{"formula": "NaBiZr2O6", "sg": "Imm2", "xc": "MACE-MPA-0 (machine-learned potential)", "ΔE_f [eV atom⁻¹]": -2.69}
{"formula": "ordered Si0.125Ge0.875", "sg": "P-4m2", "xc": "DFT-HSE06", "atomic volume [Å3/atom]": 22.5}
{"formula": "ordered Mg0.5Hg0.5Se", "sg": "I-42d", "case": "uniaxially strained by +2% along [001], zero transverse strain", "xc": "DFT (LDA)", "E_strained − E_unstrained [meV per atom]": 2.264, "uniaxial normal stress (compression negative) [GPa]": 1.338}
{"formula": "SnGeO4", "sg": "Pmmm", "xc": "DFT-HSE06", "theoretical band-gap energy [eV]": 2.80}
{"formula": "ZrNiSi", "sg": "P4/nmm", "xc": "SCAN", "atomic volume [Å3/atom]": 15.0}
{"formula": "CaNi3Zn2", "sg": "P6/mmm", "xc": "PET-OMat-S (machine-learned potential)", "modulus of rigidity (Hill average) [GPa]": 53.41, "Young's modulus (Voigt–Reuss–Hill average) [GPa]": 136.7, "elastic modulus C11 [GPa]": 158.4, "elastic modulus C12 [GPa]": 58.79, "elastic modulus C13 [GPa]": 76.03, "elastic modulus C33 [GPa]": 206.4}
{"formula": "Al3PAs2", "sg": "P3m1", "xc": "HSE06+BSE", "589 nm refractive index with excitonic contributions included": 3.267}
{"formula": "ordered LaTa0.5Nb0.5S4", "sg": "C2", "xc": "DFT-HSE06", "average distance from Nb to its 6 nearest neighbors [angstrom]": 2.469, "average distance from Ta to its 6 nearest neighbors [angstrom]": 2.461}
{"formula": "TiV2WN4", "sg": "P3m1", "xc": "rev-vdW-DF2", "N(E) within ~0.2 eV of E_F [states/eV per atom]": 0.327}
{"formula": "AlB4N5", "sg": "I-4m2", "xc": "PET-MAD-S 1.6 (machine-learned potential)", "elastic modulus C44 [GPa]": 299.4, "VRH Poisson's ratio": 0.165, "Vickers hardness (empirical model) [GPa]": 41.31, "speed of sound (longitudinal, polycrystalline) [km s⁻¹]": 13.98, "transverse wave speed c_T in a polycrystalline solid [km s⁻¹]": 8.858, "Θ_D (elastic) [K]": 1540}
{"formula": "FeAu7", "sg": "Fm-3m", "xc": "EAM (force field)", "remark": "not the ground state", "atomic volume [Å3/atom]": 16.2}
{"formula": "TiSiC2", "sg": "P-4m2", "xc": "PET-MAD-S 1.6 (machine-learned potential)", "elastic modulus C44 [GPa]": 86.84, "VRH Poisson's ratio": 0.312, "speed of sound (longitudinal, polycrystalline) [km s⁻¹]": 9.142, "transverse wave speed c_T in a polycrystalline solid [km s⁻¹]": 4.776, "Θ_D (elastic) [K]": 701.1}
{"formula": "CrTiAs2", "sg": "P-3m1", "xc": "r2SCAN+rVV10", "net spin moment [μB per atom]": 0.00}
{"formula": "Ta2CdCl6", "sg": "C2/m", "case": "at the lattice parameters of V2CdCl6", "xc": "rVV10", "theoretical band-gap energy [eV]": 0.00}
{"formula": "ordered AlAs0.5Sb0.5", "sg": "P-4m2", "case": "+1.2% biaxial strain parallel to (001)", "xc": "DFT-PBEsol", "atomic volume [Å3/atom]": 26.3}
{"formula": "BaMgAu2Zn", "sg": "I-4m2", "xc": "DFT-r2SCAN", "unit-cell parameter a [angstrom]": 4.372, "lattice parameter c [angstrom]": 12.51, "mass per unit volume [g/cm³]": 8.624, "nearest-neighbor distance averaged over all atoms [angstrom]": 2.856}